Simulation summary

LAK on r²SCAN geometries predicts that a Zn atom (bonded to 4 O; 2.44 Å from the defect) at interstitial H (charge -1; as a hydroxyl; nearest metals Zn at 2.4 Å, Zn at 2.4 Å, Zn at 2.5 Å, In at 2.7 Å and Ga at 2.8 Å) in amorphous InGaZnO4 (remark: such values missed their lab check; a learned potential made the glass; metals trap two of the electrons, and in HSE06 such forms are almost never as stable as charge +1; includes a lasting rearrangement of the glass) has a nuclear quadrupole coupling constant C_Q of ⁶⁷Zn of 18.7 MHz.